The reaction SiH4 → SiH3* + H* (opening one of the surface's Si-Ge bonds) on Si$_{0.5}$Ge$_{0.5}$(100)-2×1 surface with one chlorine atom bonded to each end of every dimer (1.22 nm² supercell) was studied in r2SCAN+rVV10 (remark: one random arrangement of the alloy), where its Si-Ge distance of the bond formed in the reaction, in the product geometry equals 2.40 angstrom and its H-Si distance of the bond formed in the reaction, in the product geometry equals 1.49 angstrom.